Calculated properties

With rVV10, we obtain for Ca$_2$Ni$_4$InSi$_3$ (calcium nickel indium silicide) (P-4m2, No. 115) a density of electronic states g(E) within roughly 0.4 eV on either side of the Fermi level of 0.596 states/eV per atom. Calculations on Sn substituting for In (next to 12 Cu, 3 Hf and 1 In) in HfCu8In3 (Cm) (1 in 9) with PBEsol yield a density of electronic states g(E) within roughly 0.4 eV on either side of the Fermi level of 0.312 states/eV per atom. Calculations on Ag3Cu3Al (R3m) with BEEF-vdW yield a density of electronic states g(E) within roughly 0.4 eV on either side of the Fermi level of 0.275 states/eV per atom. Calculations on Mo replacing Ta (Mo$_\text{Ta}$) in Ta-Nb-W compound TaNb$_2$W$_5$ (I4/mmm, No. 139) (1/4 substitution) with r²SCAN-L yield a density of electronic states g(E) within roughly 0.4 eV on either side of the Fermi level of 0.511 states/eV per atom.